Computed values

* Al$_{7}$Si$_{2}$P$_{7}$ [R3m]: DFT-r2SCAN E$_{f}$ -0.6 eV atom⁻¹
* MgTiN$_{2}$ [R-3m]: r2SCAN with the gap of HSE06, with independent particles imaginary refractive index k of the film at 248 nm 0.69, film refractive index at 248 nm 2.46
* AcAs [Fm-3m], start: r²SCAN: G0W0 from r2SCAN minimum direct gap from r²SCAN-based G₀W₀ 0.71 eV, energy of the minimum direct gap above E$_{g}$ in r²SCAN-based G₀W₀ 0.26 eV
* hR24-WB$_{3}$, temperature: 600, bands: hse06, doping: 20: Boltzmann transport at a constant relaxation time (r2SCAN's bands fitted to HSE06's, with spin-orbit coupling) CRTA Seebeck coefficient α at an n-type carrier density of 10²⁰ cm⁻³ and 600 K -18 μV K⁻¹, transport effective mass of electrons for n = 10²⁰ cm⁻³ at 600 K 0.20 mₑ, Fermi surface complexity factor at 600 K for an electron concentration of 10²⁰ cm⁻³ 16.2, Seebeck coefficient at 600 K and a hole concentration of 10²⁰ cm⁻³ in the constant relaxation time approximation -9 μV K⁻¹, hole conductivity effective mass m*$_{c}$ (p = 10²⁰ cm⁻³, T = 600 K) 0.19 mₑ, Fermi surface complexity factor at 600 K for a hole concentration of 10²⁰ cm⁻³ 9.5
* Cs$_{3}$VTe$_{4}$ [Pnma]: r2SCAN+rVV10, under hydrostatic pressure bulk modulus B under hydrostatic conditions 14 GPa
* PbPtSe$_{3}$ [Pnma]: DFT-HSE06 computed E$_{gap}$ 0.5 eV
* Mg$_{2}$FeIrO$_{6}$ [R3]: DFT-r2SCAN theoretical density 6.37 g/cm^3, energy relative to the most stable decomposition products 61 meV/atom, energy of cohesion 5.09 eV atom⁻¹, Fermi-level density of states 0.14 per eV per atom
* MgZnSc$_{3}$SbS$_{8}$ [P2$_{1}$/m]: DFT-HSE06 E$_{f}$ -1.5 eV atom⁻¹
* Ba$_{2}$RhCd [P2$_{1}$/m]: DFT-r2SCAN E$_{p}$,mid/E$_{p}$,max of the three principal plasma energies 0.96, planar-surface α$_{s}$ 47 %, luminous transmittance in daylight (10 nm film) 27 %, plasmonic figure of merit −ε′/ε″ at 633 nm 0.00, optical reflectivity at a wavelength of 633 nm 49 %, 633 nm reflectivity contrast between light polarizations 12 points
* β1-NiZn, spin-orbit: if heavy: DFT-r2SCAN 300 K resistivity of 8-nm-wide square nanowires from r2SCAN, corrected for spin-orbit interaction where applicable 10.6 uOhm cm
* Sc14TiS18 [C2/m]: DFT-r2SCAN largest atom-resolved magnetic moment 1.11 Bohr magnetons, magnetization 0.00 T, unsigned degree of spin polarisation at E$_{F}$ 0.00 %, energy by which FM order is favored over the best competing order -10 meV per magnetic atom
* BaLa$_{2}$ZnTe$_{5}$ [I4/mcm], temperature: 900, bands: hse06, carriers: electrons, doping: 19: AMSET without the carriers' screening of phonons (r2SCAN's bands fitted to HSE06's, with spin-orbit coupling) Seebeck coefficient calculated with AMSET at 900 K and an electron concentration of 10¹⁹ cm⁻³ -347 μV K⁻¹, peak n-type thermoelectric power factor S²σ at 900 K from AMSET 3.4 μW/(cm K²), maximum n-type power factor along the best axis at 900 K (AMSET) 5.2 μW/(cm K²), ratio of the maximum n-type power factor along the best axis to the worst-axis power factor at the same carrier concentration (AMSET, 900 K) 602.6, peak dimensionless figure of merit for electron carriers at 900 K with an assumed phonon thermal conductivity κ$_{ph}$ 0.24
* Pb$_{3}$GeTe$_{3}$S [R3m], temperature: 300: r2SCAN+rVV10 κ$_{L}$ along the highest-κ direction at 300 K (r2SCAN, BTE) 1.26 W/(m K), isotopically pure average lattice thermal conductivity at 300 K (r2SCAN, BTE) 1.20 W/(m K), 4ph scattering rate Γ$_{4ph}$ normalised by the total rate for heat-carrying modes at 300 K (BTE with r2SCAN force constants) 15.6 %, phonon mean free path at which the normalized cumulative κ$_{L}$ reaches 0.5 (BTE with r2SCAN, T = 300 K) 6.3 nm, r2SCAN phonon thermal conductivity in the a direction at 300 K from Boltzmann transport theory 1.15 W/(m K), lattice contribution to the thermal conductivity along b at 300 K (Boltzmann transport, r2SCAN meta-GGA) 1.15 W/(m K)
* ZnAlBiTe [P3m1]: r2SCAN+rVV10 E$_{f}$ -0.2 eV atom⁻¹
* TlHg$_{3}$Cd$_{3}$GeAs$_{3}$S$_{12}$(0001) surface [R3]: r2SCAN+rVV10 specific surface energy 0.5 J m⁻²
* β-Mg$_{3}$As$_{2}$, carriers: holes: a thermal average over PBEsol's bands (fitted to HSE06's, with spin-orbit coupling) m*$_{h}$,cond (HSE06 bands) 0.319 mₑ
* Li$_{3}$GeSb$_{3}$Te$_{7}$ [R3m]: DFT-r2SCAN elastic shear modulus 18 GPa, Young's modulus E 47 GPa
* Si$_{27}$As$_{4}$(321) surface [I-43m]: DFT-r2SCAN (remark: perhaps lowered by a distortion) specific surface energy 1.5 J m⁻²
* orthorhombic RbLi₂I₃ [Pmn2₁]: a switching path (energies and Berry phases in r2SCAN+rVV10) intrinsic coercive field 15.3 MV/cm
* ZnIn2SiN4 [Pc]: DFT-r2SCAN B$_{0}$ 171 GPa
* Li$_{2}$Pd$_{2}$Be$_{7}$B [R3m]: DFT-r2SCAN E$_{f}$ -0.3 eV atom⁻¹
* Ti$_{7}$N$_{8}$ [Fm-3m]: DFT-r2SCAN energy width ΔE of the transparent range above the lowest plasmon resonance 0.00 eV, width of the hyperbolic energy window 0.00 eV, C*$_{ab}$ 9, lightness L* 62, colour coordinate a* -2, color coordinate b* -9
* AlSbSiO5 [C2/c]: the Bethe-Salpeter equation (on r2SCAN's bands) Bethe-Salpeter binding energy E$_{b}$ of the first singlet exciton 0.506 eV, splitting between the lowest singlet and the first non-dark singlet 225 meV, ΔE$_{ST}$ 454.0 meV
* GdCuO$_{2}$ [R-3m]: r2SCAN+U largest atom-resolved magnetic moment 6.86 Bohr magnetons, magnetization 0.00 T, energy by which FM order is favored over the best competing order -4 meV per magnetic atom